Calculated properties

* monoclinic AsSbSeTe2 (C2), Br dopant on a Se site (Br_Se) (next to 2 As and 4 Sb), 1-in-6 replacement: MACE-MPA-0 (machine-learned potential) substitutional energy -0.3 eV
* tetragonal InTlSe2, Sn dopant on an In site (Sn_In), 1-in-8 replacement: PBEsol substitutional energy 0.9 eV